First-principles data

- NaCaDyZn3O6 [P212121, orthorhombic]: r²SCAN (remark: 4f moments left out) magnetic moment per atom 0.0 μ_B/atom
- B-V2O5 [C2/c, monoclinic]: r2SCANh magnetic moment per atom 0.0 μ_B/atom
- TiTe5 [Cmcm]: r2SCAN+rVV10 magnetic moment per atom 0.0 μ_B/atom
- W2Be2SiC4 [R-3m, rhombohedral]: HSE magnetic moment per atom 0.0 μ_B/atom